Simulation summary

| Formula | System | Theory | Remark | E_seg (best site, relative to the matching site in bulk Al3Sc, negative if bound) [eV] |
|---|---|---|---|---|
| Ru substituting for Al at the Σ11 (113)[1-10] symmetric tilt grain boundary in L12 Al3Sc | 0.9 solute atoms per nm² | r2SCAN meta-GGA | not checked against measurements; the solute's site lies off the boundary plane | 0.08 |